Simulation summary

diaspore (AlO(OH)) [Pnma]
functional: BLYP
c33: 219 GPa
c44: 88.9 GPa
c66: 111 GPa

orthorhombic NiSi [Pnma]
functional: vdW-DF3-opt2
c33: 239 GPa
c44: 108 GPa
c66: 130 GPa